Simulation summary

- fluorinated bixbyite Y2O3(111), with 3.1 bridging F per nm², after adsorbing 3.1 HF per nm², 1.94 nm² cell: r²SCAN+rVV10 (remark: a rebuilt layer, which a real surface needn't reach; from a provisional projection) mean ICOHP of the intact O–Y back bonds before modification, for surface O bonded to 1 H of the added atoms -4.39 eV, ⟨ICOHP⟩ of intact O–Y backbonds, after modification, surface O with 1 added H -2.37 eV